Computed values

Compound & Symmetry & System & observed & Method & Remark & Computed lowest direct bandgap [eV] \\
\hline
rock-salt PbSe & Fm-3m & +1% uniaxial strain along [110] & unstrained PbSe (rocksalt, Fm-3m): smallest direct gap 0.29 eV (300 K, direct) & GW (G₀W₀@PBEsol) & - & 0.707 \\
ZnSiN$_2$ & R3m, No. 160 & -1.5% biaxial strain in the (10-10) plane & - & GGA-PBEsol & - & 0.691 \\
Sn$_3$S$_5$Se & P3m1, No. 156 & - & - & HSE06@PBE & - & 1.918 \\
YAlO3 & R-3c & at 2 GPa & - & HSE06@PBE & - & 7.090 \\
ordered Ba$_{0.5}$Sr$_{0.5}$HfO$_{3}$ & P4/mmm, #123 & +2% (001) biaxial strain & - & GW (G₀W₀@PBE) & - & 5.256 \\
tungsten selenide (WSe$_3$) & P4/mbm, No. 127 & - & - & LDA & doubtful: the gap is so narrow that the bands may be crossed or inverted & 0.345 \\
Al$_2$Ga$_2$P$_2$AsSb & Cm, No. 8 & - & - & HSE06@PBE & - & 1.243 \\
MoSSe & P$\bar{6}$m2, No. 187 & -2.4% uniaxial strain along [1-100], other dimensions held & - & PBE+D3(BJ) & - & 1.046 \\